Computed values

At the DFT-r2SCAN level, a F-for-O substitution (F_O) (site 3 of 3) in Rb2LiAsO4 (Cmc21, No. 36) (site fraction 1/24) (remark: doubtful: the cell isn't fully relaxed) shows a theoretical largest eigenvalue gap in the neighborhood of the Fermi level of 2.024 eV and a theoretical E_LUMO − E_HOMO of 1.356 eV. According to DFT-r2SCAN, Fe5Rh (100) (C2/m, No. 12) (17.2-Å-thick slab) has an electronic density of states near the Fermi level (within about 0.2 eV) of 0.507 states/eV per atom, a spin polarisation near the Fermi level of -52.41 % and a max. atomic spin moment m_s of 3.275 Bohr magnetons. According to rVV10, an atomically thin sheet of Pd3NiSe8 (C2/m, No. 12) (2 layers thick) has a theoretical electronic band gap of 0.00 eV. According to SCAN+rVV10, Ti4VC2N3 (R3m, No. 160) has an electronic density of states near the Fermi level (within about 0.4 eV) of 0.388 states/eV per atom. According to DFT-r2SCAN, Ba2SrLu2O5Te (I4/mmm) has an enthalpy of mixing ΔH_mix from the P4/mmm end members Sr3Lu2O5Te and Ba3Lu2O5Te of -17.42 meV per atom. According to DFT-PBEsol, a P-for-O substitution (P_O) (site 1 of 4) in SrGa4O7 (C2/c, No. 15) (site fraction 1/14) has a theoretical E_LUMO − E_HOMO of 0.000 eV. According to DFT-HSE06, an atomically thin sheet of Zr4SnSe10 has a theoretical largest eigenvalue gap in the neighborhood of the Fermi level of 1.116 eV and a theoretical E_LUMO − E_HOMO of 1.116 eV. At the PBEsol+DMFT level, a neutral Li-on-Mn antisite in Li2ScMnS4 (P2/m) (32-atom cell) shows a largest paramagnetic-state d-shell local moment at long times of 3.872 Bohr magnetons and a max. d-shell μ_inst of 3.992 Bohr magnetons. When undoped Si (4H, P63/mmc) is measured, the optical gap is 1.2 eV (single crystal). At the TASK level, a substitutional S atom (S_Si) in hexagonal diamond Si (P63/mmc, No. 194) (site fraction 1/36) shows a theoretical largest eigenvalue gap in the neighborhood of the Fermi level of 0.227 eV. According to DFT-PBEsol, Ni3Cu7 (C2/m) has a lowest optical-branch frequency at the BZ center (negative for an imaginary mode) of 105.3 cm⁻¹. According to DFT-HSE06, Rb4Al3InBi4H4 (P3m1) has an enthalpy of mixing ΔH_mix from the P3m1 end members RbInBiH and RbAlBiH of 1.141 meV per atom. According to DFT-r2SCAN, Ti2TaMn (110) (P4/mmm, No. 123) (12.6-Å-thick slab) has an electronic density of states near the Fermi level (within about 0.2 eV) of 0.906 states/eV per atom. At the HISS level, SrIrNiSb2 (100) (P4/nmm, No. 129) (6.8-Å-thick slab) (remark: doubtful: it includes the strain energy of another functional's geometry) shows a surface energy per unit area of 0.94 J m⁻². According to DFT-r2SCAN, WMo2Ge6 (001) (Fmmm, No. 69) (14.0-Å-thick slab) has an electronic density of states near the Fermi level (within about 0.2 eV) of 0.554 states/eV per atom. According to DFT-PBEsol, Ti3SiC (Cmcm, No. 63) has an electronic density of states near the Fermi level (within about 0.4 eV) of 0.603 states/eV per atom. According to HISS, Mg5Zn (R32) has a theoretical electronic band gap of 0.00 eV. At the DFT-r2SCAN level, a Co-for-Ir substitution (Co_Ir) in Ti4MnIr (P4/mmm, No. 123) (site fraction 1/4) shows a unit-cell edge length a of 3.044 Å, a c lattice constant of 9.651 Å, a doped-site bond distance d_avg, averaged over the 8 nearest neighbours of 2.637 Å and a ΔV_atom/V_atom of -0.457 %. At the HSE12s level, a Pt-for-Ca substitution (Pt_Ca) in pyrochlore Ca2Ta2O7 (site fraction 1/8) shows a theoretical E_LUMO − E_HOMO of 2.304 eV, a total spin moment per cell of 2 Bohr magnetons and a max. atomic spin moment m_s of 1.498 Bohr magnetons. According to DFT-PBEsol, YNiZn3 (P21/m, No. 11) has an E_form of -0.32 eV atom⁻¹. At the AM05 level, the (10-10) surface of SrNiCu2Ga4 (R-3m) (5.9 Å film) shows an electron work function of 3.69 eV. According to DFT-HSE06, Mg2CdN2 (110) (I4/mmm, No. 139) (4.4-Å-thick slab) has an electron affinity of 3.25 eV. At the DFT-r2SCAN level, an Au-for-Pt substitution (Au_Pt) (next to 6 Fe, 6 Mn, 1 Pd and 1 Pt) in Mn3Fe6Pt2Pd (Pmm2, No. 25) (site fraction 1/4) (remark: doubtful: the cells may differ in a second way, such as a distortion that only some of them made, so their differences needn't come from the stated change) shows a unit-cell edge length a of 3.999 Å, a lattice parameter b of 4.026 Å, a c lattice constant of 10.25 Å, a doped-site bond distance d_avg, averaged over the 14 nearest neighbours of 2.842 Å and a ΔV_atom/V_atom of 0.800 %. According to rVV10, ZrCo2Al (110) (Fm-3m, No. 225) (10.6-Å-thick slab) has a max. atomic spin moment m_s of 0.075 Bohr magnetons. At the DFT-r2SCAN level, ZrOTe (P4/nmm, No. 129) shows a theoretical electronic band gap of 0.85 eV.